Within vdW-DF-cx, a neutral Ga vacancy (V<sub>Ga</sub>) (site 3 of 5) in SnGa<sub>7</sub>Ba<sub>2</sub> in P-4m2 (30-atom host supercell, chemical potentials taken from the elemental phases) (remark: doubtful: it includes the strain energy of another functional's geometry) is found to have a ΔE<sub>f</sub> of 0.78 eV.
Within PET-OMat-S (machine-learned potential), a neutral S vacancy (V<sub>S</sub>) (site 1 of 6) in Hg<sub>3</sub>Cd<sub>4</sub>S<sub>6</sub>Se in R3m (42-atom host supercell, chemical potentials taken from the elemental phases) is found to have a ΔE<sub>f</sub> of 2.66 eV.
A neutral Cd vacancy (V<sub>Cd</sub>) (site 1 of 2) in ZnCd<sub>3</sub>S<sub>2</sub>Se<sub>2</sub> in Cmm2 (32-atom host supercell, chemical potentials taken from the elemental phases) was studied in DFT (r2SCAN), where its ΔE<sub>f</sub> equals 4.04 eV.
Within PET-OMat-S+D3(BJ) (machine-learned potential), neutral P on the Sb site (P<sub>Sb</sub>) (site 1 of 3) in Ga<sub>6</sub>PAs<sub>2</sub>Sb<sub>3</sub> in Cm (36-atom host supercell, chemical potentials taken from the elemental phases) is found to have a ΔE<sub>f</sub> of -0.48 eV.
Within r²SCAN+SOC, a neutral Ba interstitial (Ba<sub>i</sub>) in Ta<sub>3</sub>BaK<sub>2</sub>O<sub>9</sub> in P-3m1 (30-atom host supercell, chemical potentials taken from the elemental phases) is found to have a ΔE<sub>f</sub> of 4.93 eV.
Neutral Sn on the Pb site (Sn<sub>Pb</sub>) (site 3 of 6) in Sn<sub>2</sub>Pb<sub>6</sub>Se<sub>7</sub>Te in Pm (32-atom host supercell, chemical potentials taken from the elemental phases) was studied in hybrid DFT (HSE06) (remark: doubtful: it includes the strain energy of another functional's geometry), where its ΔE<sub>f</sub> equals 0.40 eV.
Within DFT (PBEsol), a neutral N vacancy (next to 1 In, 3 Sc and 2 Y) in Y2Sc3In3N8 in Cmm2 (32-atom cell, from the pure elements) is found to have a ΔE<sub>f</sub> of 3.22 eV.
Within vdW-DF2, neutral Sn on the Pd site (Sn<sub>Pd</sub>) (site 1 of 3) in Sn<sub>2</sub>CuNiPd<sub>4</sub> in Pmmm (32-atom host supercell, chemical potentials taken from the elemental phases) (remark: doubtful: it includes the strain energy of another functional's geometry) is found to have a ΔE<sub>f</sub> of 2.83 eV.